Calculated properties

## KNb3O8 (potassium triniobate) (Cmcm)
PBE+D3 results
remark: the highest polar mode's
TO phonon frequency at Γ: 971 cm-1

## rocksalt silver fluoride
r2SCAN0 results
TO phonon frequency at Γ: 187 cm-1
measured: zone-centre TO phonon 176 cm⁻¹ (low temperature)

## zincblende aluminum antimonide
OFR2 results
TO phonon frequency at Γ: 316 cm-1
measured: zone-centre TO phonon 39.5 meV, or 319 cm⁻¹ (single crystal, 300 K, p-type, infrared reflectivity)

## ZrSnS3 (Pnma)
LDA results
remark: the highest polar mode's
TO phonon frequency at Γ: 336 cm-1

## C (Fd-3m)
optB88-vdW results
TO phonon frequency at Γ: 1288 cm-1
LO phonon frequency at Γ: 1288 cm-1
measured: zone-centre TO phonon 39.9 THz (diamond, Raman spectroscopy), zone-centre LO phonon 1332.5 cm⁻¹ (diamond, TO and LO equal, Raman)

## CrO6Sc3 (R-3)
revPBE results
remark: the highest polar mode's
TO phonon frequency at Γ: 590 cm-1

## NaI (Fm-3m)
r²SCAN results
TO phonon frequency at Γ: 116 cm-1
measured: zone-centre TO phonon 117 cm⁻¹ (infrared reflectivity oscillator fit)

## wolframite-type zinc tungstate
HSE06+D3 results
remark: the highest polar mode's
TO phonon frequency at Γ: 897 cm-1

## perovskite KMgF3 (Pm-3m)
vdW-DF2 results
remark: the highest polar mode's
TO phonon frequency at Γ: 441 cm-1

## calcite-type iron borate
r2SCAN+D3 results
remark: D3 may have made this false; the highest polar mode's
TO phonon frequency at Γ: 1198 cm-1